Simulation summary

Ti2CrPt (Fm-3m) by PET-OMat-S (machine-learned potential) => bulk modulus B 182 GPa
BSc₃Sn (Pm3̄m, #221), keeping the Sc₃BPb lattice by PET-OMat-S (machine-learned potential) => bulk modulus B 81 GPa